Computed values

[PBEsol+D3(BJ)-ATM] CsNbF3 in Pm-3m: formation energy = -2.1 eV per atom
[LC-ωPBE+SOC] BaSrAgBi in No. 216, at p = 2 GPa: V/N = 33 Å³ per atom